Formula	System	Functional	Remark	Result
a-HfO2 with a surface OH coverage of 6.7 per nm²	Si3H8 adsorbed, 1.19 nm² periodic slab model	transition-state theory on r2SCAN+rVV10	not checked against measurements; one patch of a glass that a learned potential made	Arrhenius activation energy for molecular desorption (250 °C) 0.66 eV; lg(A/s⁻¹) for desorption of the undissociated molecule, T = 250 °C 17.0; log10 of the first-order rate constant for molecular desorption in s⁻¹ at 150 °C 9.1; log10 of the first-order rate constant for molecular desorption in s⁻¹ at 250 °C 10.7; log10 of the first-order rate constant for molecular desorption in s⁻¹ at 350 °C 11.7; log10 of the first-order rate constant for molecular desorption in s⁻¹ at 450 °C 12.4
clean Ru(0001)	bis(acetylacetonato)dicarbonylruthenium adsorbed on a full inhibitor layer of acetylacetone (enol) (bound by Hacac → C5H7O2* + ½ H2; 2.5 per nm²), less one molecule per cell,, 1.57 nm² periodic slab model	transition-state theory on optB88-vdW//r2SCAN+rVV10	not checked against measurements; with estimated vibrations	Arrhenius activation energy for molecular desorption (250 °C) 1.54 eV; log10 of the first-order rate constant for molecular desorption in s⁻¹ at 150 °C 2.0; log10 of the first-order rate constant for molecular desorption in s⁻¹ at 250 °C 5.5; log10 of the first-order rate constant for molecular desorption in s⁻¹ at 350 °C 7.9
clean W(110)	H2O adsorbed on a full inhibitor layer of butanoic acid (bound by nPrCOOH → C4H7O* + O* + ½ H2; 4.0 per nm²), 1.48 nm² periodic slab model	transition-state theory on r2SCAN+rVV10	this method missed its lab check on layers' densities and losses	Arrhenius activation energy for molecular desorption (250 °C) 0.43 eV; lg(A/s⁻¹) for desorption of the undissociated molecule, T = 250 °C 16.2; log10 of the first-order rate constant for molecular desorption in s⁻¹ at 150 °C 11.1; log10 of the first-order rate constant for molecular desorption in s⁻¹ at 250 °C 12.1; log10 of the first-order rate constant for molecular desorption in s⁻¹ at 350 °C 12.7; log10 of the first-order rate constant for molecular desorption in s⁻¹ at 450 °C 13.2
bare TiN(100) surface	tricarbonyl(trimethylenemethane)ruthenium adsorbed on a full inhibitor layer of (dimethylamino)dimethyl(octyl)silane (bound by SiMe2(nOct)(NMe2) → SiC12H28N* + ½ H2; 1.1 per nm²), less one molecule per cell,, 1.78 nm² periodic slab model	transition-state theory on r2SCAN+rVV10	not checked against measurements; its electronic state is in doubt; with estimated vibrations	Arrhenius activation energy for molecular desorption (250 °C) 1.72 eV; lg(A/s⁻¹) for desorption of the undissociated molecule, T = 250 °C 19.7; log10 of the first-order rate constant for molecular desorption in s⁻¹ at 150 °C -0.8; log10 of the first-order rate constant for molecular desorption in s⁻¹ at 250 °C 3.1; log10 of the first-order rate constant for molecular desorption in s⁻¹ at 350 °C 5.8
a-SiO2 with a surface OH coverage of 4.1 per nm²	dicarbonyl(cyclopentadienyl)(ethyl)ruthenium adsorbed on a full inhibitor layer of bis(dimethylamino)dimethylsilane (bound by SiMe2(NMe2)2 + H* → SiC4H12N* + C2H7N; 2.1 per nm²), 1.45 nm² periodic slab model	transition-state theory on rev-vdW-DF2//r2SCAN+rVV10	not checked against measurements; one patch of a glass that a learned potential made; the slab has a lower form; with estimated vibrations	Arrhenius activation energy for molecular desorption (250 °C) 0.60 eV; log10 of the first-order rate constant for molecular desorption in s⁻¹ at 150 °C 10.7; log10 of the first-order rate constant for molecular desorption in s⁻¹ at 250 °C 12.1; log10 of the first-order rate constant for molecular desorption in s⁻¹ at 350 °C 13.0